Computed values

[AM05] HgZn2SSe2 (P3m1, No. 156), Al incorporated on the Hg sublattice, 1 of 4 replaced (remark: doubtful: it includes the strain energy of another functional's geometry): substitution energy = -0.7 eV
[PBEsol] Ba3Ti2MnO9 (P-3m1, No. 164): largest on-site spin moment = 2.442 Bohr magnetons
[PBEsol+SOC] CuSiO3 (Pmma, No. 51), Ge incorporated on the O sublattice (2-fold site), 1 of 24 replaced (remark: not the ground state; doubtful: the moment doesn't fit the electron count, so bands are partly filled on this k-mesh): net μ_spin per cell = 7.557 Bohr magnetons, largest on-site spin moment = 0.619 Bohr magnetons, maximum on-site orbital magnetic moment (absolute value) = 0.058 Bohr magnetons
[r2SCAN] In3NPSb (Cm), neutral In vacancy (site 6 of 6), 36-atom cell: largest displacement of a host atom = 0.383 Å
[r2SCAN] Cu3N (Pm-3m, No. 221), Ti incorporated on the Cu sublattice, 1 of 24 replaced (remark: doubtful: the moment doesn't fit the electron count, so bands are partly filled on this k-mesh): net μ_spin per cell = 1.687 Bohr magnetons, largest on-site spin moment = 0.760 Bohr magnetons
[AM05] VCu2(101) (I4/mmm, No. 139), 9.8 Å thick (remark: doubtful: it includes the strain energy of another functional's geometry): surface energy σ = 2.6 J m⁻²
[r2SCAN] La2Ir2Ni (C2/m, No. 12), Co incorporated on the Ir sublattice, 1 of 12 replaced: a-axis length = 7.077 Å, b = 8.652 Å, unit-cell parameter c = 4.270 Å, average bond length at the dopant site (10 nearest neighbors) = 2.862 Å, lattice volume change on a per-atom basis = -0.776 %
[PBEsol] CuAlTe2 (I-42d, No. 122), Co incorporated on the Al sublattice, 1 of 8 replaced: calculated max. energy gap near E_F = 0.497 eV, calculated E_gap (HOMO-LUMO) = 0.000 eV; vs measured: undoped CuAlTe2 (chalcopyrite, I-42d): band gap 2.06 eV (300 K)
[r2SCAN+D3(BJ)] CdHg2S2Se (C2, No. 5), Br incorporated on the Se sublattice, 1 of 4 replaced: a-axis length = 6.995 Å, b = 4.175 Å, unit-cell parameter c = 9.843 Å, average bond length at the dopant site (2 nearest neighbors) = 2.752 Å, lattice volume change on a per-atom basis = -1.459 %
[PBEsol] NdFe4Al8 (I4/mmm, No. 139): density of electronic states g(E) within roughly 0.4 eV on either side of the Fermi level = 1.005 states/eV per atom, spin polarisation near the Fermi level = 21.47 %, largest on-site spin moment = 2.851 Bohr magnetons
[r2SCAN] Ta2Ru5Rh (Amm2): atomic volume = 15 Å^3/atom
[PBEsol] Hf3Ru4Fe (P4/mmm, No. 123), neutral Hf on the Fe site, periodic cell with 32 atoms: largest displacement of a host atom = 0.098 Å
[r2SCAN] La2GeS5(100) (Pbam, No. 55), 11.6 Å thick: calculated VBM–CBM gap = 0.0 eV
[r2SCAN] CdHg2Zn2Te5(100) (C2, No. 5), 15.0 Å thick: ionization energy = 5.5 eV
[PET-OMat-S (machine-learned potential)] CdHgZnSe3(010) (Cm, No. 8), 8.4 Å thick: surface energy σ = 0.2 J m⁻²
[r2SCAN] Ca5Pt2 (P-1, No. 2), Sc incorporated on the Ca sublattice (10-fold site), 1 of 20 replaced: substitution energy = 0.2 eV